Simulation summary

Within r2SCAN+rVV10, CrSbTe4 (space group C2/m) is found to have a free-carrier plasma frequency of 2.57 eV, a root-mean-square Fermi velocity of 3.72 ×10⁵ m/s, a product of electrical resistivity ρ and carrier mean free path λ of 31.6 ×10⁻¹⁶ Ω m², a minimum plasma frequency of 1.82 eV, a plasma frequency along the direction where it is highest of 3.01 eV and a figure of merit ρλ along the optimal transport axis of 24.6 ×10⁻¹⁶ Ω m².
Within r²SCAN, Sc4RuIr2 (space group R-3m) is found to have a free-carrier plasma frequency of 2.67 eV, a root-mean-square Fermi velocity of 3.26 ×10⁵ m/s, a product of electrical resistivity ρ and carrier mean free path λ of 24.0 ×10⁻¹⁶ Ω m², a minimum plasma frequency of 2.66 eV, a plasma frequency along the direction where it is highest of 2.68 eV and a figure of merit ρλ along the optimal transport axis of 23.7 ×10⁻¹⁶ Ω m².
SrIrGa2 (space group Cmcm) was studied in r²SCAN, where its free-carrier plasma frequency equals 4.45 eV, its root-mean-square Fermi velocity equals 5.96 ×10⁵ m/s, its product of electrical resistivity ρ and carrier mean free path λ equals 15.9 ×10⁻¹⁶ Ω m², its minimum plasma frequency equals 2.47 eV, its plasma frequency along the direction where it is highest equals 5.28 eV and its figure of merit ρλ along the optimal transport axis equals 12.1 ×10⁻¹⁶ Ω m².
Within r²SCAN, BaCu2Sb2 (space group C2/m) is found to have a free-carrier plasma frequency of 3.72 eV, a root-mean-square Fermi velocity of 7.36 ×10⁵ m/s, a product of electrical resistivity ρ and carrier mean free path λ of 27.3 ×10⁻¹⁶ Ω m², a minimum plasma frequency of 2.36 eV, a plasma frequency along the direction where it is highest of 4.72 eV and a figure of merit ρλ along the optimal transport axis of 18.5 ×10⁻¹⁶ Ω m².